* SiHCl₃(ads) → SiHCl₂(ads) + Cl(ads) on TiSi(210) (Si termination, b < c < a setting): rev-vdW-DF2 (remark: the barrier may be too low, as DFT didn't follow the whole path) Si-Cl distance in the transition state (breaking bond) 2.98 Å, magnitude of the transition state's imaginary frequency (rigid slab) 41 cm-1, net Bader charge on the adsorbate in the transition state -1.07 e, zero-point correction to the forward barrier 0.01 eV
* gas-phase dissociative ionization e⁻ + BCl2(NHMe) → BCl2 + NHMe⁺ (rearranged) + 2 e⁻: B2GP-PLYP-D3(BJ)//ωB97X-D3(BJ) (remark: not checked against measurements) thermochemical threshold energy at 0 K 11.52 eV
* Si(100)-(2×1), with one NH2 and one H on each dimer, and every NH2 on the same side of the row, surface N atom (bonded to 2 H and Si, and to Si of the adsorbate; donating an H bond to N; level with the adsorbate-free surface's top heavy atom) beside intact adsorbed SiH2Cl2, coverage 0.85 per nm²: r2SCAN ΔSCF on r2SCAN+rVV10 geometries (remark: its lab check passed, but had no case like this; at best metastable, as a reacted form is lower) core-level N 1s binding energy (from the vacuum level of the adsorbate-free surface, calibrated to one measured line) 403.18 eV
* SiO₂(101) (α-cristobalite, NH₂ coverage 4.9 nm⁻²), reaction N-H* + HfCl4 → N-HfCl3* + HCl, A = 1.63 nm² per cell: r2SCAN+rVV10 (remark: the slab has a lower form; the surface is metastable, as it has a lower form) length of the new Hf-N bond in the product 2.06 Å
* gas-phase reaction Hf(CH3O)3Cp + cyclo[OSiH2OSiH2OSiH2] → Hf(OSiH2OSiH2OSiH2(cyclo[CHCHCHCHCH]))(CH3O)3, second reactant: a molecular model of a siloxane ring of three Si; surface modeled: silica: ωB97M-V//ωB97X-D3(BJ) (remark: not checked against measurements) activation enthalpy at 298 K (from separated reactants, singlet path) 122.9 kJ/mol
* amorphous 5:1:3 indium-gallium-zinc oxide, hydroxyl's O at interstitial H (charge +1): r2SCAN with a full core hole (remark: such values missed their lab check; a learned potential made the glass; some sites aren't minima in HSE06; some sites include a lasting rearrangement of the glass) onset of the O K-edge absorption (where the cross-section reaches 0.25 Mb, with 1 eV broadening, calibrated to ZnO's measured peak, mean over 16 sites) 533.26 eV, onset of the O K-edge absorption (where the cross-section reaches 0.25 Mb, with 1 eV broadening, calibrated to ZnO's measured peak, lowest of 16 sites) 532.72 eV, onset of the O K-edge absorption (where the cross-section reaches 0.25 Mb, with 1 eV broadening, calibrated to ZnO's measured peak, highest of 16 sites) 533.89 eV, scatter (1σ) of the onset of the O K-edge absorption (over 16 sites) 0.40 eV, onset of the O K-edge absorption (where the cross-section reaches 0.25 Mb, with 1 eV broadening, calibrated to ZnO's measured peak, mean over the 6 sites where it's bonded to 2 In and 1 Zn) 533.19 eV, onset of the O K-edge absorption (where the cross-section reaches 0.25 Mb, with 1 eV broadening, calibrated to ZnO's measured peak, mean over the 5 sites where it's bonded to 3 In) 533.04 eV
* clean Ru(0001) surface, reaction [CHO2]* + Ru(tmm)(CO)3 → [CHO2]Ru(tmm)(CO)2* + CO (Ru(tmm)(CO)3 = tricarbonyl(trimethylenemethane)ruthenium) at a full inhibitor layer of HCOOH (bound by HCOOH → CHO2* + ½ H2; 7.6 per nm²), A = 1.57 nm² per cell: r2SCAN+rVV10 (remark: an unconfirmed saddle) reacting Ru-O distance at the transition state 2.73 Å, reacting Ru-C distance at the transition state 2.70 Å
* w-aluminium nitride, O substituting for N (O_{N}), charge +1, atom: Al with 3 N at 1.86 to 1.87 Å and 1 O at 1.95 Å, 2.0 Å from the defect: r²SCAN Bader charge of Al (ground state) 2.41 e, change in the Bader charge of Al (from the perfect crystal) 0.01 e